- monoclinic HfO₂, nearest-neighbor La_Hf–V_O pair, charge +2, spin 1/2, on the O site with 3 Hf at a mean 2.08 Å, about C1 symmetry, nucleus: La with 8 O at 2.22 to 3.26 Å, part of the defect, 3.26 Å from the atom with the most spin: r2SCAN on HSE06 geometries (remark: the isotropic part lacks core polarization) ¹³⁹La isotropic hyperfine coupling constant -8.52 MHz, lanthanum-139 axial hyperfine parameter b (with A∥ = a + 2b) 1.24 MHz
- gas-phase reaction SnMe4 + NH3 → SnMe3(NH2) + CH4: PBE0-D3(BJ) (remark: not checked against measurements) heat of reaction at 298 K (ΔH, negative if exothermic) -18.3 kJ mol⁻¹, entropy change of the reaction at 298 K and 1 bar 12 J/(mol K)
- low-density a-InGaZnO₄ (ρ = 5.24 g/cm³), Zn atom (bonded to 4 O; 3.68 Å from the defect) at an O vacancy (charge 0; the missing O was bonded to 1 Ga and 3 Zn; nearest metals Ga at 1.6 Å, Zn at 1.7 Å, Zn at 2.5 Å, Zn at 2.6 Å and Zn at 3.7 Å): r2SCAN meta-GGA (remark: such values missed their lab check; a learned potential made the glass) ⁶⁷Zn quadrupole coupling constant (C_Q) 20.0 MHz, η (EFG) 0.61
- a-InGaZnO (In:Ga:Zn = 2:1:3), Ga atom (bonded to 5 O; 3.00 Å from the defect) at interstitial H (charge -1; as a hydroxyl; nearest metals Zn at 2.4 Å, Ga at 2.5 Å, In at 2.7 Å, In at 2.7 Å and In at 2.7 Å): r2SCAN meta-GGA (remark: such values missed their lab check; a learned potential made the glass; metals trap two of the electrons, and in HSE06 such forms are almost never as stable as charge +1; includes a lasting rearrangement of the glass) ⁷¹Ga C_Q -15.3 MHz, η (EFG) 0.50
- dissociation of PdO(OH) into Pd(OH) and O in the gas phase: PBE0-D3(BJ)//ωB97X-D3(BJ) (remark: not checked against measurements) BDE(0 K) 2.84 eV
- HF₂⁻-mediated Si–O bond scission in the SiO₂ model cluster Si(OSiH₃)₂(OH)-OH in water, associative pathway, 3 additional explicit waters, etchant concentration 1 mol/L: DLPNO-CCSD(T)/CBS//B3LYP-D4 plus ωB97M-V/SMD solvation (remark: this method missed its lab check) complexation free energy at 25 °C (reactant complex minus separated reactants) 16.6 kJ mol⁻¹, Gibbs energy of activation Δ‡G for TS1 measured from the isolated reactants (formation of the Si-F bond, 25 °C) 56.7 kJ mol⁻¹, ΔG of the first intermediate (adduct) vs. separated reactants at 25 °C 32.6 kJ mol⁻¹, G(TS2, 2 H transfers) − G(separated reactants) at 25 °C 52.5 kJ mol⁻¹, ΔG(IM2) relative to isolated reactants (adduct, T = 25 °C) 36.2 kJ mol⁻¹, Gibbs free energy of the product complex relative to the separated reactants at 25 °C 13.0 kJ mol⁻¹
- adsorbed OSiO on the Si-terminated (011) surface of MnP-type RhSi (axis convention b < a < c): rev-vdW-DF2 (remark: this method missed its lab check) E_form (ref. H₂O(g), SiH₄(g), H₂(g)) -2.74 eV
- amorphous organosilicate dielectric (SiCOH) with a CH₂ bridge fraction of 0.25 (model composition Si₃₂C₁₆O₄₈H₃₂), reaction Si-C + NH3 → Si-NH2 + H-C of one molecule with one Si-C bond, for one 1.84 Å Si–C bond selected for low product energy, attacked Si coordinated by 3 O and 1 C, leaving C by 2 H and 2 Si, at 106°, 111° and 117° to the breaking bond: transition-state theory on r2SCAN+rVV10 (remark: not checked against measurements; the glass is a bond-switching model; no tunnelling or back reaction) base-10 logarithm of the ZPE-inclusive rate prefactor in s⁻¹ at 25 °C 11.9, lg k at 400 °C (rate constant k in s⁻¹, reactant molecule already beside the bond) -6.6, log10 of the number of reactions per bond per second at 400 °C when equilibrated with the gas at 1 bar -9.0, base-10 logarithm of the ZPE-inclusive rate prefactor in s⁻¹ at 400 °C 11.1, lg k at 900 °C (rate constant k in s⁻¹, reactant molecule already beside the bond) 0.7, log10 of the number of reactions per bond per second at 900 °C when equilibrated with the gas at 1 bar -2.8
- the fcc Rh(111) / about 20 Å of melt-quenched TaN / fcc Rh(111) junction, the lowest in energy of 3 small samples, listed from the bottom up, close-packed rows parallel, the two leads twinned: PBEsol + Landauer transport (remark: the same calculation in r2SCAN missed its lab check on sharp joins of pure metals; a learned potential made the glass) areal resistance 7.88 fΩ m², ⟨R⟩, average electron reflection probability 94.5 %, areal Landauer conductance 0.1199 ×10¹⁵ S/m²
- the gas-phase reaction Co(CO)2(NO)(N2) → Co(CO)(NO)(N2) + CO: ωB97M-V//PBE0-D3(BJ) (remark: this method missed its lab check; the functionals disagree widely; spin-contaminated) BDE_298 112.8 kJ mol⁻¹, ΔG_rxn at 298 K and 1 bar 65 kJ mol⁻¹, ΔG_rxn at 500 K and 1 bar 31 kJ mol⁻¹, ΔG_rxn at 700 K and 1 bar -2 kJ mol⁻¹
- amorphous Si4O5N2, one Kr atom, at one cell's bottleneck, in a ring of 6 Si, 1 N and 5 O atoms, centred 1.96 Å from the nearest atom of the undisturbed glass, closest contact Kr to O 2.61 Å: transition-state theory on r2SCAN+rVV10 (remark: not checked against measurements; a learned potential made the glass; uncertain by an order of magnitude or more; a real film may be far more permeable) base-10 logarithm of the gas permeability of that cell in mol/(m·s·Pa) at 25 °C in the dilute limit -65.8, base-10 logarithm of the gas permeability of that cell in mol/(m·s·Pa) at 200 °C in the dilute limit -46.7, base-10 logarithm of the gas permeability of that cell in mol/(m·s·Pa) at 400 °C in the dilute limit -37.0, base-10 logarithm of the gas permeability of that cell in mol/(m·s·Pa) at 900 °C in the dilute limit -27.2
- gas-phase dissociation Ga(EtCp) → Ga + EtCp: PBE0-D3(BJ)//ωB97X-D3(BJ) (remark: not checked against measurements) BDE(0 K) 3.49 eV